Calculated properties

Formula	Case	Theory	Remark	Result
gaseous SiF4(NMe3)	name: tetrafluoro(trimethylamine)silicon	binary-encounter-Bethe (BEB) theory on G0W0 levels//ωB97X-D3(BJ)	not checked against measurements	electron-impact total ionization cross section (TICS) at 12 eV 0.0237 Å²; electron-impact total ionization cross section (TICS) at 15 eV 0.422 Å²; electron-impact total ionization cross section (TICS) at 20 eV 3.29 Å²; electron-impact total ionization cross section (TICS) at 30 eV 8.93 Å²; electron-impact total ionization cross section (TICS) at 50 eV 14.6 Å²; electron-impact total ionization cross section (TICS) at 70 eV 16.6 Å²
gaseous Al(GeH3)Cl2	name: dichloro(germyl)aluminium	binary-encounter-Bethe (BEB) theory on G0W0 levels//ωB97X-D3(BJ)	not checked against measurements	electron-impact total ionization cross section (TICS) at 12 eV 0.246 Å²; electron-impact total ionization cross section (TICS) at 15 eV 2.35 Å²; electron-impact total ionization cross section (TICS) at 20 eV 6.21 Å²; electron-impact total ionization cross section (TICS) at 30 eV 11.0 Å²; electron-impact total ionization cross section (TICS) at 50 eV 14.2 Å²; electron-impact total ionization cross section (TICS) at 70 eV 14.3 Å²
gaseous ICl2	name: iodine dichloride	binary-encounter-Bethe (BEB) theory on Hartree-Fock orbitals with an ωB97M-V threshold	not checked against measurements; its ionization threshold is unsure	electron-impact total ionization cross section (TICS) at 12 eV 0.316 Å²
gaseous CuCl(OH)	name: chloro(hydroxo)copper	binary-encounter-Bethe (BEB) theory on G0W0 levels//ωB97X-D3(BJ)	not checked against measurements	electron-impact total ionization cross section (TICS) at 12 eV 0.117 Å²; electron-impact total ionization cross section (TICS) at 15 eV 0.990 Å²; electron-impact total ionization cross section (TICS) at 20 eV 2.63 Å²; electron-impact total ionization cross section (TICS) at 30 eV 4.99 Å²; electron-impact total ionization cross section (TICS) at 50 eV 7.28 Å²; electron-impact total ionization cross section (TICS) at 70 eV 8.06 Å²
gaseous SiH3Et	name: ethylsilane	binary-encounter-Bethe (BEB) theory on G0W0 levels//ωB97X-D3(BJ)	not checked against measurements	electron-impact total ionization cross section (TICS) at 12 eV 0.0923 Å²; electron-impact total ionization cross section (TICS) at 15 eV 1.28 Å²; electron-impact total ionization cross section (TICS) at 20 eV 3.91 Å²; electron-impact total ionization cross section (TICS) at 30 eV 7.59 Å²; electron-impact total ionization cross section (TICS) at 50 eV 10.2 Å²; electron-impact total ionization cross section (TICS) at 70 eV 10.6 Å²
gaseous NiHCl	name: chlorohydridonickel	binary-encounter-Bethe (BEB) theory on G0W0 levels//ωB97X-D3(BJ)	not checked against measurements	electron-impact total ionization cross section (TICS) at 12 eV 0.151 Å²; electron-impact total ionization cross section (TICS) at 15 eV 1.13 Å²; electron-impact total ionization cross section (TICS) at 20 eV 2.73 Å²; electron-impact total ionization cross section (TICS) at 30 eV 4.82 Å²; electron-impact total ionization cross section (TICS) at 50 eV 6.59 Å²; electron-impact total ionization cross section (TICS) at 70 eV 7.05 Å²
gaseous BMe2(OiPr)	name: isopropoxydimethylborane	binary-encounter-Bethe (BEB) theory on G0W0 levels//ωB97X-D3(BJ)	not checked against measurements	electron-impact total ionization cross section (TICS) at 12 eV 0.217 Å²; electron-impact total ionization cross section (TICS) at 15 eV 1.70 Å²; electron-impact total ionization cross section (TICS) at 20 eV 5.92 Å²; electron-impact total ionization cross section (TICS) at 30 eV 12.2 Å²; electron-impact total ionization cross section (TICS) at 50 eV 17.4 Å²; electron-impact total ionization cross section (TICS) at 70 eV 18.6 Å²
gaseous RhMeF2	name: difluoro(methyl)rhodium	binary-encounter-Bethe (BEB) theory on Hartree-Fock orbitals with an ωB97M-V threshold	not checked against measurements	electron-impact total ionization cross section (TICS) at 12 eV 0.0655 Å²; electron-impact total ionization cross section (TICS) at 15 eV 0.333 Å²
gaseous SiMe3(CF3)	name: trimethyl(trifluoromethyl)silane	binary-encounter-Bethe (BEB) theory on Hartree-Fock orbitals with an ωB97M-V threshold	not checked against measurements	electron-impact total ionization cross section (TICS) at 12 eV 0.0652 Å²; electron-impact total ionization cross section (TICS) at 15 eV 0.744 Å²
gaseous BuPO3H2	name: butylphosphonic acid	binary-encounter-Bethe (BEB) theory on G0W0 levels//ωB97X-D3(BJ)	not checked against measurements	electron-impact total ionization cross section (TICS) at 12 eV 0.127 Å²; electron-impact total ionization cross section (TICS) at 15 eV 1.65 Å²; electron-impact total ionization cross section (TICS) at 20 eV 5.66 Å²; electron-impact total ionization cross section (TICS) at 30 eV 12.0 Å²; electron-impact total ionization cross section (TICS) at 50 eV 17.8 Å²; electron-impact total ionization cross section (TICS) at 70 eV 19.3 Å²
gaseous C6F5	name: pentafluorophenyl radical	binary-encounter-Bethe (BEB) theory on G0W0 levels//ωB97X-D3(BJ)	not checked against measurements	electron-impact total ionization cross section (TICS) at 12 eV 0.332 Å²; electron-impact total ionization cross section (TICS) at 15 eV 1.08 Å²; electron-impact total ionization cross section (TICS) at 20 eV 3.07 Å²; electron-impact total ionization cross section (TICS) at 30 eV 7.64 Å²; electron-impact total ionization cross section (TICS) at 50 eV 12.6 Å²; electron-impact total ionization cross section (TICS) at 70 eV 14.6 Å²
gaseous n-C3F7OCF=CF2	name: perfluoro(propyl vinyl ether)	binary-encounter-Bethe (BEB) theory on G0W0 levels//ωB97X-D3(BJ)	not checked against measurements	electron-impact total ionization cross section (TICS) at 12 eV 0.0977 Å²; electron-impact total ionization cross section (TICS) at 15 eV 0.383 Å²; electron-impact total ionization cross section (TICS) at 20 eV 2.25 Å²; electron-impact total ionization cross section (TICS) at 30 eV 8.04 Å²; electron-impact total ionization cross section (TICS) at 50 eV 15.1 Å²; electron-impact total ionization cross section (TICS) at 70 eV 18.3 Å²
gaseous SbCl2(OEt)	name: dichloro(ethoxo)antimony	binary-encounter-Bethe (BEB) theory on G0W0 levels//ωB97X-D3(BJ)	not checked against measurements	electron-impact total ionization cross section (TICS) at 12 eV 0.377 Å²; electron-impact total ionization cross section (TICS) at 15 eV 2.61 Å²; electron-impact total ionization cross section (TICS) at 20 eV 6.97 Å²; electron-impact total ionization cross section (TICS) at 30 eV 13.0 Å²; electron-impact total ionization cross section (TICS) at 50 eV 17.7 Å²; electron-impact total ionization cross section (TICS) at 70 eV 18.6 Å²